Compound, Space group, Case, Functional, Result
Ba6Ni5O15, R32, "neutral Ni vacancy (site 2 of 3), 26-atom cell", DFT-r2SCAN, net spin moment of the cell 1.999 μB; largest spin moment on one atom 0.262 μB
TaNb₂W₄Cr, C2/m, -, DFT-PBEsol, calculated band gap 0.00 eV